DFT results

Within PBEsol+U, the (110) MgZn2Te3 surface in C2221, No. 20 (d_slab = 11.8 Å) (remark: doubtful: it includes the strain energy of another functional's geometry) is found to have a surface energy of 0.43 J/m^2.

Within r2SCAN meta-GGA, In substituting for Ge (site 3 of 3) in Sr2Pt3AgGe4 in C222 (1 in 12) is found to have a ΔE_sub of 0.01 eV.

Within DFT (PBEsol), Ba6Mg2In in Fmmm, No. 69 (remark: without LO-TO splitting) is found to have a top zone-centre optical mode of 161 cm-1.

Within HISS, the (010) MgCd2SSe2 surface in Cmc21, No. 36 (d_slab = 7.3 Å) is found to have a computed Eg of 3.17 eV.

Within HSE06 hybrid DFT, In substituting for Ge in Sr2Cu3Ga4Ge in P-4m2 (1 in 4) is found to have a ΔE_sub of 0.03 eV.

A neutral native Ru interstitial (Ru_i) in Ba2RuN2 in I4/mmm, No. 139 (relative to the pure elements, supercell of 25 atoms) was studied in r2SCAN meta-GGA, where its formation energy equals 2.70 eV.

Within rVV10, a sheet of ordered NiSe0.5S1.5 in P-3m1, No. 164 (1 ML) is found to have a formation energy of -0.23 eV per atom.

Within r2SCAN-L, MoPd7Rh in Fmm2 (remark: doubtful: it includes the strain energy of another functional's geometry) is found to have a MoPd8–MoRh8 mixing energy (I4/mmm endmembers as reference) of 11.79 meV per atom.

Within DFT (PBEsol), As substituting for Ga in V2GaC in P63/mmc (1 in 8) is found to have a ΔE_sub of 0.10 eV.

A sheet of ordered GaTe0.5Se0.5 in Pnma, No. 62 (1 ML) was studied in r2SCAN+D3(BJ), where its average electron effective mass equals 0.20 mₑ.

Within HSE06 hybrid DFT, Hf4GeC2Bi in P-6m2, No. 187 is found to have a N(E) within ~0.2 eV of EF of 0.353 states/eV per atom.

A neutral interstitial H atom (H_i) in LaTa4O12 in Im-3m, No. 229 (34-atom host supercell) was studied in HISS, where its N(E) within ~0.4 eV of EF equals 0.244 states/eV per atom.

the (11-20) MgYAu4Zn2 surface in R-3m, No. 166 (d_slab = 6.7 Å) was studied in BEEF-vdW (remark: doubtful: it includes the strain energy of another functional's geometry), where its surface energy equals 0.87 J/m^2.

Within r2SCAN meta-GGA, Ba2GeP2 in P21/c, No. 14 is found to have a V/N of 29.9 Å3/atom.

Within r2SCAN meta-GGA, VW3Pd2 in P4mm, No. 99 is found to have a B0 of 256 GPa.

Within MS-B86bl, Sc4Ta2B3C in P1, No. 1 (remark: doubtful: it includes the strain energy of another functional's geometry) is found to have a formation energy of -0.30 eV per atom.